DFT results

AgAuF4 in I4/mcm, neutral Ag-on-Au antisite, 24-atom cell | HSE06@PBE (remark: doubtful) | calculated widest DOS gap near the Fermi level EF: 1.579 eV
Li2PNO2 in Cmc21, neutral N vacancy, 48-atom cell | PBEsol (remark: doubtful) | calculated widest DOS gap near the Fermi level EF: 1.888 eV